DFT results

Calculations on an In atom (bonded to 5 O; 2.57 Å from the defect) at interstitial H (charge -1; as a hydroxyl; nearest metals Zn at 2.3 Å, Ga at 2.4 Å, In at 2.6 Å, In at 2.6 Å and In at 2.9 Å) in amorphous In-Ga-Zn oxide (In:Ga:Zn = 10:1:1) with HSE06 on r2SCAN geometries (remark: such values missed their lab check, which had only other elements; a learned potential made the glass; it may ionize in a larger cell; metals trap two of the electrons, and in HSE06 such forms are almost never as stable as charge +1; includes a lasting rearrangement of the glass) yield an indium-115 quadrupolar coupling C_Q of 292 MHz.
With r2SCAN meta-GGA, we obtain for an In atom (bonded to 6 O; 2.54 Å from the defect) at interstitial H (charge -1; as a hydroxyl; nearest metals Zn at 2.5 Å, In at 2.5 Å, In at 2.7 Å, Zn at 2.7 Å and Zn at 2.8 Å) in amorphous InGaZnO4 (cooled at 270 K/ps) (remark: such values missed their lab check, which had only other elements; a learned potential made the glass; the structure isn't a minimum in HSE06; it may ionize in a larger cell; metals trap two of the electrons, and in HSE06 such forms are almost never as stable as charge +1; includes a lasting rearrangement of the glass) an indium-115 quadrupolar coupling C_Q of -113 MHz and an EFG tensor asymmetry of 0.47.
With LAK on r2SCAN geometries, we obtain for an In atom (bonded to 5 O at 1.99 to 2.34 Å) in In2O3 with an amorphous structure (defect-free, melt-quenched sample 3) (remark: such values missed their lab check, which had only other elements; a learned potential made the glass) an indium-115 quadrupolar coupling C_Q of -326 MHz.
Calculations on an In atom (bonded to 6 O at 2.14 to 2.34 Å) in amorphous In-Ga-Zn-O (In:Ga:Zn = 2:1:1) (defect-free, melt-quenched sample 6) with r2SCAN meta-GGA (remark: such values missed their lab check, which had only other elements; a learned potential made the glass) yield an indium-115 quadrupolar coupling C_Q of 173 MHz and an EFG tensor asymmetry of 0.41.
With LAK on r2SCAN geometries, we obtain for an In atom (bonded to 5 O; 3.75 Å from the defect) at an O vacancy holding two H (charge +2; as one H on metal and a hydroxyl; the missing O was bonded to 1 In, 1 Ga and 1 Zn; nearest metals Zn at 1.7 Å, Ga at 2.0 Å, In at 2.8 Å, Zn at 3.3 Å and Zn at 3.3 Å) in amorphous In-Ga-Zn-O (In:Ga:Zn = 5:1:6) (remark: such values missed their lab check, which had only other elements; a learned potential made the glass) an indium-115 quadrupolar coupling C_Q of -221 MHz.
With LAK on r2SCAN geometries, we obtain for an In atom (bonded to 6 O; 2.86 Å from the defect) at interstitial H (charge +1; as a hydroxyl; nearest metals Ga at 2.5 Å, Ga at 2.6 Å, Ga at 2.6 Å, In at 2.8 Å and In at 2.9 Å) in amorphous In-Ga mixed oxide with a molar In-to-Ga ratio of 2:1 (remark: such values missed their lab check, which had only other elements; a learned potential made the glass) an indium-115 quadrupolar coupling C_Q of 207 MHz.
Calculations on an In atom (bonded to 5 O; to 6 O without the defect; 3.85 Å from the defect) at interstitial H (charge -1; as a hydroxyl; nearest metals Zn at 2.5 Å, In at 2.6 Å, In at 2.8 Å, In at 2.9 Å and In at 2.9 Å) in amorphous In-Zn oxide (In:Zn = 5:1) with r2SCAN meta-GGA (remark: such values missed their lab check, which had only other elements; a learned potential made the glass; it may ionize in a larger cell; metals trap two of the electrons, and in HSE06 such forms are almost never as stable as charge +1; includes a lasting rearrangement of the glass) yield an indium-115 quadrupolar coupling C_Q of -129 MHz and an EFG tensor asymmetry of 0.35.
Calculations on an In atom (bonded to 6 O; to 5 O without the defect; 2.71 Å from the defect) at interstitial H (charge +1; as a hydroxyl; nearest metals In at 2.5 Å, In at 2.7 Å, In at 2.7 Å, In at 2.9 Å and In at 3.2 Å) in amorphous In-Ga mixed oxide with a molar In-to-Ga ratio of 3:1 with r2SCAN meta-GGA (remark: such values missed their lab check, which had only other elements; a learned potential made the glass) yield an indium-115 quadrupolar coupling C_Q of 136 MHz and an EFG tensor asymmetry of 0.64.
Calculations on an In atom (bonded to 6 O at 2.12 to 2.40 Å) in amorphous In-Ga-Zn-O (In:Ga:Zn = 3:1:1) (defect-free, melt-quenched sample 4) with r2SCAN meta-GGA (remark: such values missed their lab check, which had only other elements; a learned potential made the glass) yield an indium-115 quadrupolar coupling C_Q of 206 MHz and an EFG tensor asymmetry of 0.57.
Calculations on an In atom (bonded to 5 O; 3.80 Å from the defect) at an O vacancy holding one H (charge +1; as H on metal; the missing O was bonded to 1 In and 3 Ga; nearest metals Ga at 1.8 Å, In at 2.0 Å, Ga at 2.5 Å, Ga at 2.7 Å and Ga at 3.0 Å) in amorphous In-Ga oxide (In:Ga = 1:1) with HSE06 on r2SCAN geometries (remark: such values missed their lab check, which had only other elements; a learned potential made the glass) yield an indium-115 quadrupolar coupling C_Q of -317 MHz.
With LAK on r2SCAN geometries, we obtain for an In atom (bonded to 5 O at 2.03 to 2.21 Å) in amorphous In-Zn mixed oxide with a molar In-to-Zn ratio of 1:1 (defect-free, melt-quenched sample 2) (remark: such values missed their lab check, which had only other elements; a learned potential made the glass; the sign means little, as η is near 1) an indium-115 quadrupolar coupling C_Q of 197 MHz.
Calculations on an In atom (bonded to 5 O at 2.06 to 2.34 Å) in amorphous In-Ga-Zn oxide (In:Ga:Zn = 3:2:1) (defect-free, quenched sample 2) with LAK on r2SCAN geometries (remark: such values missed their lab check, which had only other elements; a learned potential made the glass) yield an indium-115 quadrupolar coupling C_Q of -211 MHz.